* silicon carbide (F-43m, no. 216), helium interstitial at the C-core Lomer edge dislocation, Burgers vector 1/2⟨110⟩, line along ⟨110⟩, glide plane (001), core structure: 5/7 ring, one defect per 12.3 Å of line: HSE06 on r²SCAN geometries (remark: the same calculation in r2SCAN missed its lab check in Si; the crystal between the cell's cores is strongly sheared) defect–dislocation interaction energy, attraction counted as positive, Fermi energy 0.34 eV above the valence band edge 1.43 eV, defect–dislocation interaction energy, attraction counted as positive, Fermi energy 2.18 eV above the valence band edge 1.43 eV
* gallium arsenide (F-43m, no. 216), B_Ga substitutional defect at a 90° Shockley partial with Ga core, Burgers vector 1/6⟨112⟩, line along ⟨110⟩, glide plane (111), core structure: glide set, with the double-period reconstruction, one defect per 16.0 Å of line: DFT (r2SCAN) (remark: this method missed its lab check in Si) dislocation binding energy of the defect with charge 0, positive if attractive 0.46 eV
* zinc sulfide (F-43m, no. 216), Li_Zn substitutional defect at a 30° Shockley partial with Zn core, Burgers vector 1/6⟨112⟩, line along ⟨110⟩, glide plane (111), core structure: glide set, unreconstructed, one defect per 15.2 Å of line: HSE06 on r²SCAN geometries (remark: the same calculation in r2SCAN missed its lab check in Si; includes the potential of a charged line, which depends on the cell) defect–dislocation interaction energy, attraction counted as positive, Fermi energy 1.05 eV above the valence band edge 0.93 eV, defect–dislocation interaction energy, attraction counted as positive, Fermi energy 2.42 eV above the valence band edge 0.93 eV
* gallium nitride (P63mc, no. 186), interstitial lithium at an a-type threading edge dislocation (TED), Burgers vector 1/3⟨11-20⟩, line along [0001], glide plane (1-100), core structure: 8 ring, one defect per 10.4 Å of line: dielectric-dependent r²SCAN hybrid on r²SCAN geometries (remark: the same calculation in r2SCAN missed its lab check in Si; the clean core has a lower form, which was corrected for; the core shifts or is rebuilt, so it depends on the defects' spacing) dislocation binding energy of the defect with charge +1, positive if attractive 2.26 eV
* ZnO (P63mc), interstitial H at the threading screw (c-type) dislocation, Burgers vector [0001], line along [0001], lowest core structure found, one defect per 10.4 Å of line: DFT (r2SCAN) (remark: this method missed its lab check in Si) defect–dislocation interaction energy, attraction counted as positive, Fermi energy 0.1 eV above the valence band edge 1.58 eV, defect–dislocation interaction energy, attraction counted as positive, Fermi energy 1.17 eV above the valence band edge 1.58 eV
* GaSb (F-43m), S on Sb's site at the Ga core of the 30° Shockley partial, Burgers vector 1/6⟨112⟩, line along ⟨110⟩, glide plane (111), core structure: glide set, with its core atoms paired along the line, one defect per 17.3 Å of line: dielectric-dependent r²SCAN hybrid on r²SCAN geometries (remark: the same calculation in r2SCAN missed its lab check in Si; includes the potential of a charged line, which depends on the cell; an electronic state is unsure) dislocation binding energy of the defect with charge +1, positive if attractive 0.49 eV
* indium phosphide (F-43m, no. 216), substitutional As on the P site at the In-core 30° Shockley partial, Burgers vector 1/6⟨112⟩, line along ⟨110⟩, glide plane (111), core structure: glide set, with its core atoms paired along the line, one defect per 16.7 Å of line: DFT (r2SCAN) (remark: this method missed its lab check in Si) defect–dislocation interaction energy, attraction counted as positive, Fermi energy 0.56 eV above the valence band edge 0.13 eV, defect–dislocation interaction energy, attraction counted as positive, Fermi energy 1.01 eV above the valence band edge 0.10 eV
* gallium phosphide (F-43m, no. 216), Si_P substitutional defect at a 30° Shockley partial with P core, Burgers vector 1/6⟨112⟩, line along ⟨110⟩, glide plane (111), core structure: glide set, with its core atoms paired along the line, one defect per 15.4 Å of line: dielectric-dependent r²SCAN hybrid on r²SCAN geometries (remark: the same calculation in r2SCAN missed its lab check in Si; includes the potential of a charged line, which depends on the cell) dislocation binding energy of the defect with charge -1, positive if attractive 0.86 eV
* silicon (Fd-3m, no. 227), substitutional Cu on the Si site at the 30° Shockley partial dislocation, Burgers vector 1/6⟨112⟩, line along ⟨110⟩, glide plane (111), core structure: glide set, with its core atoms paired along the line, one defect per 15.4 Å of line: dielectric-dependent r²SCAN hybrid on r²SCAN geometries (remark: the same calculation in r2SCAN missed its lab check) dislocation binding energy of the defect with charge -1, positive if attractive 1.40 eV
* zinc selenide (F-43m, no. 216), interstitial Cu at the core of the 30° Shockley partial dislocation with Se core atoms, Burgers vector 1/6⟨112⟩, line direction ⟨110⟩, glide plane (111), lowest-energy core found, one defect per 16.0 Å of line: DFT (r2SCAN) (remark: this method missed its lab check in Si; includes the potential of a charged line, which depends on the cell) defect–dislocation interaction energy, attraction counted as positive, Fermi energy 0.59 eV above the valence band edge 1.57 eV, defect–dislocation interaction energy, attraction counted as positive, Fermi energy 1.77 eV above the valence band edge 1.57 eV
* germanium (Fd-3m, no. 227), Ge-site Au at a perfect (undissociated) screw dislocation, Burgers vector 1/2⟨110⟩, line along ⟨110⟩, core structure: glide set, reconstructed with a double period, one defect per 16.1 Å of line: DFT (r2SCAN) (remark: this method missed its lab check in Si) defect–dislocation interaction energy, attraction counted as positive, Fermi energy 0.05 eV above the valence band edge 1.36 eV, defect–dislocation interaction energy, attraction counted as positive, Fermi energy 0.15 eV above the valence band edge 1.40 eV
* gold (Fm-3m, no. 225), O_i at the 1/2⟨110⟩ 60° dislocation, slip vector 1/2⟨110⟩ on (111), line sense along ⟨110⟩, one defect per 8.7 Å of dislocation length: RPBE on PBEsol geometries (remark: the same calculation in r2SCAN missed its lab check in other metals) defect–dislocation binding energy, positive for attraction 0.43 eV
* silver (Fm-3m, no. 225), tin replacing silver at the pure edge (1/2)⟨110⟩ dislocation, slip vector 1/2⟨110⟩ on (111), line sense along ⟨112⟩, one defect per 9.9 Å of dislocation length: RPBE on PBEsol geometries (remark: the same calculation in r2SCAN missed its lab check) defect–dislocation binding energy, positive for attraction 0.14 eV
* aluminum arsenide (F-43m, no. 216), Si_As substitutional defect at a 30° Shockley partial with As core, Burgers vector 1/6⟨112⟩, line along ⟨110⟩, glide plane (111), core structure: glide set, with its core atoms paired along the line, one defect per 16.1 Å of line: HSE06 on r²SCAN geometries (remark: the same calculation in r2SCAN missed its lab check in Si; includes the potential of a charged line, which depends on the cell) defect–dislocation interaction energy, attraction counted as positive, Fermi energy 0.68 eV above the valence band edge 0.89 eV, defect–dislocation interaction energy, attraction counted as positive, Fermi energy 1.34 eV above the valence band edge 0.89 eV
* carbon (Fd-3m, no. 227), Na interstitial at the 30° Shockley partial dislocation, Burgers vector 1/6⟨112⟩, line along ⟨110⟩, glide plane (111), core structure: glide set, with its core atoms paired along the line, one defect per 10.1 Å of line: HSE06 on r²SCAN geometries (remark: the same calculation in r2SCAN missed its lab check in Si) defect–dislocation interaction energy, attraction counted as positive, Fermi energy 0.07 eV above the valence band edge 9.17 eV, defect–dislocation interaction energy, attraction counted as positive, Fermi energy 5.13 eV above the valence band edge 9.82 eV
* boron phosphide (F-43m, no. 216), interstitial Cu at the core of the 30° Shockley partial dislocation with P core atoms, Burgers vector 1/6⟨112⟩, line along ⟨110⟩, glide plane (111), core structure: glide set, with its core atoms paired along the line, one defect per 12.8 Å of line: HSE06 on r²SCAN geometries (remark: the same calculation in r2SCAN missed its lab check in Si; includes the potential of a charged line, which depends on the cell) defect–dislocation interaction energy, attraction counted as positive, Fermi energy 0.16 eV above the valence band edge 1.04 eV, defect–dislocation interaction energy, attraction counted as positive, Fermi energy 1.68 eV above the valence band edge 2.83 eV
* tantalum (Im-3m, no. 229), V substituting for Ta at a ⟨100⟩ edge dislocation, b = ⟨100⟩, line direction ⟨011⟩, slip plane (011), defect spacing of 9.3 Å along the line: RPBE on PBEsol geometries (remark: the same calculation in r2SCAN missed its lab check) defect–dislocation binding energy, positive for attraction 0.92 eV
* Ti (P63/mmc), Ru on Ti's site at the prismatic ⟨a⟩ edge dislocation, Burgers vector 1/3⟨11-20⟩, line along [0001], glide plane (1-100), one defect per 9.2 Å of line: RPBE on PBEsol geometries (remark: the same calculation in r2SCAN missed its lab check in other metals) defect–dislocation binding energy, positive for attraction 0.96 eV
* molybdenum (Im-3m, no. 229), Mo interstitial at a ⟨100⟩ edge dislocation, b = ⟨100⟩, line direction ⟨011⟩, slip plane (011), defect spacing of 8.9 Å along the line: r²SCAN on PBEsol geometries (remark: this method missed its lab check in other metals; may not be converged with the cell's size) defect–dislocation binding energy, positive for attraction 8.31 eV
* platinum (Fm-3m, no. 225), substitutional S on the Pt site at the 1/2⟨110⟩ 60° dislocation, slip vector 1/2⟨110⟩ on (111), line sense along ⟨110⟩, one defect per 8.3 Å of dislocation length: RPBE on PBEsol geometries (remark: the same calculation in r2SCAN missed its lab check in other metals) defect–dislocation binding energy, positive for attraction 1.20 eV